Calculated properties

When a hydrogen interstitial in β-SiC (charge +1, no free-carrier scattering, 1e20 defects/cm³) is calculated with r²SCAN + T-matrix and Boltzmann transport (remark: this method missed its lab check on dopants that give free carriers; the defect's scattering is probably a little low; rough, as an atom is too loosely held to be harmonic; its structure depends on the supercell's size), the mean phonon relaxation rate due to defect scattering at 2 THz is 730 ns⁻¹, the mean phonon relaxation rate due to defect scattering at 3 THz is 13 ns⁻¹, the mean phonon relaxation rate due to defect scattering at 4 THz is 10 ns⁻¹, the mean phonon relaxation rate due to defect scattering at 6 THz is 92 ns⁻¹, the mean phonon relaxation rate due to defect scattering at 8 THz is 28 ns⁻¹ and the mean phonon relaxation rate due to defect scattering at 12 THz is 65 ns⁻¹.